Relaxed structures from a DFT study of interstitial Cu at the Sb core of the 30° Shockley partial in AlSb (F-43m)

They can include metastable forms and reference structures, such as a clean host or a free molecule. Learned potentials proposed many of the starting structures, and made any amorphous part.

The defect in the dipole's cell (Al288CuSb288, charge -3), relaxed in r2SCAN:
577
Lattice="23.3494 -21.4254 1.0394 22.1577 21.4254 -0.9375 0 0 17.4789" pbc="T T T"
Sb 13.632 10.269 -0.377
Al 31.312 11.165 -0.369
Al 13.648 7.579 -0.307
Al 28.842 7.565 -0.254
Sb 28.808 10.235 -0.268
Al 16.17 11.142 -0.254
Sb 18.749 6.682 -0.197
Sb 26.329 6.668 -0.187
Al 21.275 7.562 -0.173
Sb 21.244 10.237 -0.193
Al 23.768 11.127 -0.198
Sb 16.184 13.821 -0.233
Sb 23.768 13.8 -0.166
Al 18.723 14.701 -0.164
Al 26.29 14.701 -0.218
Sb 23.891 3.099 -0.088
Al 18.817 4.005 -0.121
Al 26.4 3.996 -0.121
Sb 18.775 17.375 -0.076
Sb 26.315 17.369 -0.147
Al 21.313 18.278 -0.057
Al 16.471 0.446 0.023
Al 24.018 0.425 0.035
Sb 13.98 -0.454 0.076
Al 14.088 -3.127 0.217
Sb 11.597 -4.039 0.317
Al 29.268 -3.13 0.261
Sb 31.914 -7.57 0.446
Al 11.646 -6.7 0.395
Sb 34.46 -3.912 0.419
Al 34.444 -6.617 0.536
Sb 9.143 -7.61 0.591
Al 6.676 -3.141 0.692
Al 37.02 -3.063 0.906
Al 4.319 0.466 0.999
Sb 6.76 -0.493 1.127
Sb 44.836 -0.468 1.167
Al 42.36 0.45 1.228
Sb 37.183 -0.401 1.356
Sb 4.668 3.123 1.376
Al 7.257 3.965 1.64
Al 37.586 4.09 1.609
Sb 7.273 6.656 1.627
Sb 37.627 6.755 1.639
Sb 35.079 3.261 1.799
Al 9.82 7.534 1.771
Al 32.601 7.621 1.777
Sb 32.584 10.275 1.783
Al 12.351 11.169 1.786
Sb 12.477 3.094 1.925
Sb 14.934 6.688 1.903
Sb 30.108 6.677 1.921
Sb 17.441 10.249 1.943
Al 27.545 11.125 1.925
Al 14.994 4.006 2.002
Al 30.168 4.002 1.995
Sb 22.545 6.667 2.017
Al 17.464 7.57 1.976
Al 25.063 7.557 1.998
Sb 25.027 10.228 1.981
Al 19.972 11.13 1.989
Sb 19.979 13.806 2.021
Sb 27.531 13.789 1.952
Al 22.509 14.697 2.029
Sb 32.737 -0.459 2.114
Sb 20.099 3.111 2.08
Sb 27.665 3.1 2.067
Al 22.616 3.993 2.085
Sb 22.55 17.37 2.111
Al 25.08 18.281 2.065
Sb 10.252 -0.487 2.206
Sb 17.744 -0.45 2.223
Sb 25.306 -0.474 2.223
Al 20.243 0.437 2.213
Al 27.814 0.427 2.182
Al 12.715 0.437 2.259
Sb 20.408 -18.297 2.402
Al 22.942 -17.405 2.39
Sb 15.358 -4.019 2.405
Sb 22.928 -4.028 2.37
Al 17.859 -3.122 2.354
Al 25.451 -3.147 2.387
Sb 23.01 -14.726 2.465
Al 25.549 -13.854 2.507
Al 17.985 -13.801 2.5
Sb 25.562 -11.171 2.516
Sb 17.982 -11.13 2.513
Al 20.504 -10.253 2.484
Sb 20.472 -7.579 2.451
Sb 28.082 -7.617 2.535
Al 15.417 -6.687 2.486
Al 22.995 -6.703 2.455
Sb 30.563 -4.024 2.489
Al 10.34 -3.143 2.508
Al 33.086 -3.083 2.535
Al 12.938 -10.25 2.599
Al 28.102 -10.304 2.602
Sb 12.91 -7.588 2.571
Al 30.608 -6.703 2.606
Al 35.048 0.722 2.609
Sb 33.178 -11.188 2.735
Sb 35.715 -7.557 2.754
Al 7.888 -6.738 2.798
Sb 7.873 -4.093 2.835
Al 38.262 -6.7 2.983
Sb 38.313 -4.02 3.066
Al 40.875 -3.143 3.159
Sb 3.05 -0.465 3.161
Al 0.574 0.443 3.276
Sb 41.122 -0.473 3.395
Al 8.025 0.283 3.48
Al 38.635 0.404 3.498
Sb 38.807 3.106 3.744
Sb 8.51 2.97 3.809
Al 36.37 7.647 3.836
Al 33.878 4.186 3.994
Sb 11.086 6.587 3.98
Sb 33.84 6.825 3.975
Sb 13.617 10.241 3.993
Al 31.325 11.127 3.989
Al 11.08 3.866 4.058
Al 13.613 7.541 4.063
Al 28.844 7.566 4.11
Sb 28.809 10.232 4.097
Al 16.154 11.132 4.117
Sb 16.17 13.818 4.14
Sb 16.292 3.114 4.21
Sb 31.436 3.106 4.168
Al 18.811 3.999 4.249
Al 26.396 3.99 4.245
Sb 18.745 6.675 4.172
Sb 26.332 6.663 4.18
Al 21.27 7.555 4.196
Sb 21.238 10.229 4.174
Al 23.761 11.117 4.17
Sb 23.757 13.786 4.201
Al 18.711 14.697 4.21
Al 26.276 14.686 4.152
Sb 26.301 17.345 4.22
Al 31.522 0.409 4.324
Sb 23.888 3.097 4.279
Sb 18.759 17.374 4.304
Al 21.299 18.275 4.314
Sb 21.522 -0.461 4.408
Sb 29.025 -0.47 4.41
Al 16.464 0.44 4.391
Al 24.03 0.424 4.394
Al 21.647 -3.133 4.539
Sb 13.98 -0.458 4.457
Sb 24.193 -18.307 4.566
Al 19.157 -17.401 4.603
Al 26.759 -17.437 4.621
Al 19.2 -6.686 4.631
Sb 19.133 -4.014 4.55
Sb 26.735 -4.046 4.598
Al 14.08 -3.13 4.582
Al 29.255 -3.134 4.638
Sb 26.813 -14.751 4.698
Sb 19.226 -14.72 4.671
Al 21.751 -13.834 4.655
Sb 21.762 -11.155 4.671
Al 24.292 -10.279 4.693
Al 16.72 -10.236 4.703
Sb 16.685 -7.569 4.673
Sb 24.267 -7.6 4.653
Al 26.798 -6.724 4.701
Sb 11.593 -4.04 4.702
Sb 29.382 -11.205 4.809
Sb 14.203 -11.117 4.778
Sb 31.917 -7.575 4.816
Al 11.647 -6.698 4.762
Sb 34.475 -3.914 4.784
Al 29.37 -13.908 4.859
Al 31.909 -10.275 4.896
Sb 9.157 -7.649 4.941
Al 34.448 -6.622 4.904
Al 6.638 -3.109 5.038
Al 35.104 0.722 5.224
Al 37.056 -3.099 5.256
Al 4.374 0.361 5.36
Sb 44.802 -0.468 5.546
Al 42.314 0.446 5.627
Sb 6.805 -0.546 5.651
Sb 37.412 -0.471 5.709
Sb 4.661 3.043 5.757
Al 37.611 4.093 5.943
Al 7.264 3.806 6.015
Sb 7.289 6.542 6.016
Sb 37.634 6.756 5.997
Sb 35.122 3.238 6.123
Al 9.81 7.507 6.134
Al 32.593 7.638 6.187
Sb 32.576 10.291 6.18
Al 12.344 11.159 6.153
Sb 12.447 3.033 6.288
Al 30.158 4.009 6.333
Sb 14.923 6.668 6.267
Sb 30.102 6.684 6.291
Al 17.453 7.557 6.341
Sb 17.434 10.237 6.309
Sb 25.022 10.218 6.349
Al 27.541 11.11 6.293
Sb 27.528 13.77 6.316
Sb 10.168 -0.527 6.436
Sb 20.099 3.108 6.448
Sb 27.657 3.101 6.436
Al 14.956 3.981 6.358
Sb 22.544 6.663 6.386
Al 25.062 7.55 6.365
Al 19.967 11.119 6.356
Sb 19.975 13.794 6.387
Al 22.503 14.687 6.394
Al 25.066 18.27 6.425
Sb 32.956 -0.397 6.47
Al 22.615 3.989 6.455
Sb 22.542 17.359 6.475
Sb 17.746 -0.45 6.59
Sb 25.279 -0.477 6.604
Al 12.629 0.344 6.631
Al 20.247 0.435 6.579
Al 27.773 0.428 6.578
Sb 22.924 -4.029 6.741
Al 17.855 -3.122 6.725
Sb 20.399 -18.3 6.776
Al 22.938 -17.41 6.761
Sb 23.008 -14.729 6.836
Sb 20.47 -7.579 6.821
Al 22.992 -6.703 6.825
Sb 15.353 -4.016 6.776
Al 25.445 -3.149 6.759
Al 25.55 -13.856 6.878
Al 17.989 -13.798 6.865
Sb 25.565 -11.172 6.886
Sb 17.983 -11.128 6.882
Al 20.503 -10.252 6.855
Sb 12.906 -7.585 6.945
Sb 28.092 -7.611 6.904
Al 15.413 -6.683 6.859
Sb 30.587 -4.002 6.854
Al 10.355 -3.106 6.907
Al 33.117 -3.047 6.893
Al 28.106 -10.301 6.972
Al 12.935 -10.247 6.975
Al 30.619 -6.689 6.973
Sb 33.172 -11.21 7.101
Sb 35.708 -7.565 7.125
Al 7.894 -6.782 7.14
Sb 7.901 -4.158 7.118
Al 38.254 -6.701 7.362
Sb 38.295 -4.017 7.462
Al 40.855 -3.134 7.54
Sb 3.027 -0.475 7.516
Al 0.57 0.442 7.634
Sb 41.037 -0.455 7.809
Al 38.54 0.482 7.952
Sb 38.79 3.158 8.126
Al 36.372 7.624 8.202
Sb 8.619 2.97 8.272
Al 33.874 4.059 8.337
Sb 11.114 6.632 8.348
Sb 33.864 6.729 8.334
Al 11.136 3.933 8.426
Al 13.635 7.562 8.43
Sb 13.626 10.256 8.361
Al 31.31 11.16 8.374
Sb 31.398 3.131 8.526
Sb 18.741 6.674 8.539
Al 28.84 7.562 8.485
Sb 21.232 10.224 8.544
Sb 28.806 10.231 8.47
Al 16.163 11.134 8.485
Al 23.755 11.106 8.539
Sb 16.18 13.814 8.506
Al 26.264 14.655 8.514
Al 8.962 0.29 8.64
Al 31.601 0.467 8.611
Sb 16.284 3.113 8.569
Sb 23.89 3.098 8.65
Al 18.805 3.997 8.613
Al 26.4 3.994 8.618
Sb 26.328 6.666 8.552
Al 21.267 7.551 8.564
Sb 23.744 13.772 8.57
Al 18.719 14.696 8.575
Sb 26.267 17.309 8.58
Sb 29.095 -0.461 8.745
Sb 18.772 17.371 8.664
Al 21.31 18.273 8.68
Sb 13.993 -0.464 8.809
Sb 21.515 -0.462 8.781
Al 16.474 0.441 8.764
Al 24.017 0.424 8.774
Sb 24.196 -18.31 8.936
Sb 19.131 -4.017 8.92
Al 21.644 -3.134 8.91
Al 19.158 -17.394 8.978
Al 26.765 -17.45 8.974
Sb 19.223 -14.714 9.042
Al 21.751 -13.833 9.025
Sb 21.763 -11.153 9.04
Sb 16.682 -7.576 9.041
Sb 24.27 -7.596 9.02
Al 19.197 -6.689 9.001
Sb 26.742 -4.039 8.965
Al 14.087 -3.131 8.965
Al 29.267 -3.129 9
Sb 26.815 -14.762 9.064
Sb 14.199 -11.135 9.147
Al 24.293 -10.276 9.061
Al 16.715 -10.246 9.072
Al 11.646 -6.714 9.145
Al 26.802 -6.72 9.067
Sb 11.605 -4.064 9.068
Al 29.377 -13.93 9.21
Sb 29.385 -11.223 9.17
Sb 31.913 -7.581 9.184
Sb 34.459 -3.917 9.158
Al 31.908 -10.283 9.26
Sb 9.139 -7.617 9.329
Al 34.441 -6.624 9.275
Al 6.626 -3.272 9.293
Al 37.019 -3.066 9.645
Sb 6.699 -0.672 9.65
Al 4.323 0.415 9.698
Sb 44.837 -0.473 9.91
Al 42.362 0.447 9.971
Sb 37.185 -0.403 10.097
Sb 4.691 3.069 10.123
Al 37.585 4.089 10.348
Al 7.295 3.855 10.399
Sb 7.293 6.575 10.391
Sb 37.626 6.753 10.378
Sb 35.078 3.259 10.538
Al 9.821 7.522 10.505
Al 32.598 7.626 10.522
Sb 32.579 10.282 10.532
Al 12.35 11.165 10.522
Sb 14.936 6.685 10.639
Sb 12.477 3.086 10.663
Al 14.992 4.001 10.732
Al 30.168 4.003 10.736
Sb 30.107 6.678 10.662
Al 17.465 7.568 10.713
Al 25.063 7.554 10.738
Sb 17.441 10.247 10.682
Sb 25.025 10.224 10.72
Al 19.972 11.128 10.728
Al 27.543 11.118 10.665
Sb 27.526 13.782 10.689
Sb 20.098 3.11 10.814
Sb 27.664 3.101 10.807
Al 22.614 3.993 10.822
Sb 22.544 6.666 10.755
Sb 19.978 13.804 10.761
Al 22.508 14.693 10.767
Sb 22.549 17.368 10.85
Al 25.081 18.267 10.796
Sb 32.736 -0.46 10.853
Al 27.813 0.428 10.922
Sb 10.223 -0.48 10.957
Sb 17.756 -0.451 10.96
Sb 25.306 -0.472 10.962
Al 12.711 0.417 10.973
Al 20.252 0.438 10.954
Sb 20.409 -18.299 11.142
Al 22.944 -17.409 11.128
Sb 15.362 -4.023 11.149
Sb 22.928 -4.026 11.109
Al 17.863 -3.123 11.097
Al 25.45 -3.145 11.126
Sb 23.01 -14.729 11.204
Al 25.55 -13.857 11.24
Al 17.983 -13.801 11.239
Al 20.502 -10.252 11.223
Sb 20.471 -7.579 11.19
Al 15.418 -6.69 11.229
Al 22.994 -6.701 11.193
Sb 30.562 -4.026 11.227
Al 10.332 -3.141 11.228
Sb 25.563 -11.174 11.252
Sb 17.981 -11.13 11.252
Al 12.938 -10.257 11.345
Al 28.105 -10.313 11.333
Sb 12.912 -7.597 11.319
Sb 28.083 -7.624 11.27
Al 30.607 -6.706 11.342
Al 33.086 -3.084 11.273
Al 35.048 0.72 11.348
Sb 33.176 -11.198 11.471
Sb 35.714 -7.56 11.492
Al 7.884 -6.744 11.54
Sb 7.848 -4.085 11.511
Al 38.262 -6.701 11.722
Sb 38.315 -4.021 11.806
Al 40.878 -3.144 11.901
Sb 3.068 -0.474 11.89
Al 0.587 0.44 12.012
Cu 7.038 -1.089 12.092
Sb 41.126 -0.474 12.139
Al 38.638 0.402 12.24
Sb 38.807 3.104 12.482
Al 36.371 7.643 12.577
Sb 8.623 3.022 12.664
Al 33.878 4.185 12.733
Sb 11.12 6.647 12.722
Sb 33.84 6.824 12.715
Sb 13.63 10.265 12.733
Al 31.32 11.145 12.738
Al 11.156 3.951 12.809
Al 13.644 7.573 12.802
Sb 28.808 10.237 12.84
Sb 16.3 3.12 12.944
Sb 31.436 3.106 12.907
Sb 18.75 6.679 12.91
Sb 26.333 6.666 12.921
Al 21.274 7.558 12.935
Al 28.845 7.569 12.852
Sb 21.24 10.232 12.914
Al 16.167 11.146 12.857
Al 23.764 11.118 12.91
Sb 16.178 13.829 12.881
Sb 23.758 13.788 12.941
Al 26.278 14.678 12.892
Sb 23.888 3.099 13.018
Al 18.819 4.003 12.985
Al 26.396 3.993 12.986
Al 18.719 14.704 12.951
Sb 26.287 17.34 12.961
Sb 18.769 17.38 13.046
Sb 29.025 -0.47 13.149
Al 8.852 0.364 13.109
Al 16.486 0.448 13.126
Al 24.033 0.426 13.136
Al 31.522 0.408 13.063
Al 21.311 18.28 13.057
Sb 14.003 -0.458 13.167
Sb 21.526 -0.459 13.151
Sb 24.202 -18.309 13.305
Al 19.156 -17.402 13.341
Al 26.768 -17.437 13.342
Sb 19.138 -4.015 13.291
Sb 26.735 -4.045 13.334
Al 14.085 -3.13 13.323
Al 21.651 -3.132 13.28
Sb 26.816 -14.751 13.43
Sb 19.225 -14.721 13.409
Al 21.75 -13.834 13.39
Sb 21.761 -11.155 13.408
Al 24.291 -10.277 13.427
Al 16.721 -10.239 13.444
Sb 16.688 -7.571 13.413
Sb 24.267 -7.599 13.389
Al 19.203 -6.686 13.371
Al 26.797 -6.723 13.433
Sb 11.589 -4.041 13.418
Al 29.256 -3.134 13.376
Sb 29.384 -11.207 13.541
Sb 14.206 -11.122 13.521
Al 11.644 -6.704 13.503
Sb 34.475 -3.914 13.522
Al 29.374 -13.91 13.584
Al 31.91 -10.273 13.631
Sb 31.917 -7.574 13.552
Al 34.448 -6.621 13.641
Sb 9.144 -7.622 13.7
Al 6.623 -3.15 13.763
Al 37.057 -3.099 13.995
Al 35.103 0.721 13.962
Al 4.339 0.436 14.085
Sb 44.822 -0.463 14.29
Sb 37.411 -0.472 14.448
Al 42.326 0.445 14.368
Sb 6.718 -0.579 14.536
Sb 4.685 3.095 14.494
Al 37.611 4.091 14.682
Sb 37.637 6.753 14.737
Al 7.289 3.887 14.788
Sb 7.29 6.601 14.764
Sb 35.123 3.236 14.862
Al 9.823 7.536 14.877
Al 32.593 7.639 14.926
Sb 32.577 10.294 14.919
Al 12.352 11.172 14.893
Sb 12.489 3.099 15.04
Sb 14.942 6.693 15.01
Sb 30.103 6.684 15.032
Sb 17.446 10.251 15.05
Al 27.547 11.124 15.037
Al 15.004 4.011 15.105
Al 30.159 4.009 15.073
Sb 22.547 6.668 15.126
Al 17.471 7.573 15.082
Al 25.066 7.558 15.106
Sb 25.028 10.229 15.09
Al 19.978 11.13 15.098
Sb 19.986 13.805 15.129
Sb 27.535 13.789 15.062
Al 22.515 14.698 15.137
Sb 32.956 -0.396 15.209
Sb 20.102 3.112 15.189
Sb 27.657 3.102 15.176
Al 22.619 3.994 15.195
Sb 22.56 17.372 15.22
Al 25.086 18.29 15.175
Sb 10.274 -0.483 15.278
Sb 25.28 -0.477 15.345
Sb 17.748 -0.448 15.332
Al 12.742 0.434 15.335
Al 20.251 0.439 15.321
Al 27.775 0.428 15.318
Sb 20.399 -18.3 15.513
Al 22.937 -17.408 15.494
Sb 15.355 -4.016 15.514
Sb 22.927 -4.029 15.481
Al 17.86 -3.121 15.463
Al 25.448 -3.149 15.498
Sb 23.006 -14.727 15.571
Al 17.991 -13.799 15.604
Al 25.545 -13.849 15.606
Sb 25.564 -11.165 15.619
Sb 17.986 -11.129 15.621
Al 20.505 -10.253 15.593
Sb 20.473 -7.58 15.561
Sb 28.09 -7.601 15.637
Al 15.417 -6.685 15.598
Al 22.995 -6.704 15.564
Sb 30.588 -4.001 15.592
Al 10.339 -3.143 15.606
Al 33.117 -3.047 15.631
Al 28.102 -10.288 15.697
Al 12.936 -10.248 15.714
Sb 12.909 -7.585 15.683
Al 30.621 -6.686 15.71
Sb 33.177 -11.188 15.841
Sb 35.711 -7.554 15.865
Al 7.892 -6.733 15.905
Sb 7.864 -4.082 15.915
Al 38.258 -6.694 16.102
Sb 38.298 -4.013 16.202
Al 40.858 -3.131 16.279
Sb 3.063 -0.451 16.268
Al 0.589 0.449 16.382
Sb 41.038 -0.453 16.545
Al 38.54 0.483 16.69
Sb 38.79 3.158 16.866
Al 36.374 7.623 16.941
Sb 8.629 3.042 17.029
Al 33.875 4.057 17.075
Sb 11.124 6.662 17.091
Sb 33.866 6.725 17.069
Al 11.154 3.97 17.178
Sb 16.297 3.12 17.319
Sb 31.399 3.13 17.265
Al 8.969 0.374 17.423
Al 31.602 0.466 17.351
Sb 21.514 -0.462 17.523
Sb 29.096 -0.462 17.485
Al 21.646 -3.135 17.65
Sb 24.192 -18.3 17.671
Al 19.159 -17.394 17.717
Al 26.75 -17.42 17.707
Al 19.199 -6.69 17.74
Sb 19.132 -4.017 17.658
Sb 26.744 -4.039 17.704
Sb 19.225 -14.714 17.781
Sb 26.808 -14.736 17.796
Al 21.752 -13.832 17.763
Sb 21.765 -11.153 17.779
Al 24.295 -10.276 17.8
Al 16.718 -10.247 17.811
Sb 16.685 -7.577 17.78
Sb 24.272 -7.597 17.76
Al 26.803 -6.719 17.806
Al 29.357 -13.87 17.939
Sb 29.377 -11.178 17.903
Sb 14.202 -11.136 17.885
Al 31.911 -10.269 18.002
